Calculated properties

PBEsol gives In2NaRbSi2 (P4mm, #99) (fixed KNaIn2Si2 cell) a density of electronic states g(E) within roughly 0.2 eV on either side of the Fermi level of 0.183 states/eV per atom.